Calculated properties

Calculations on a neutral vacancy on the Cd sublattice in Ba₂CdTe₃ in Pnma (48-atom cell) with DSH yield a calculated widest gap in the density of states around E_F of 1.281 eV, a total spin moment per cell of 2 μB and a largest on-site spin moment of 0.521 μB.
With DFT-PBEsol, we obtain for neutral antisite P on the Ga sublattice (site 1 of 2) in InGa₂P₃ in R3 (24-atom cell) a calculated widest gap in the density of states around E_F of 0.385 eV and a calculated highest occupied to lowest unoccupied eigenvalue gap of 0.057 eV.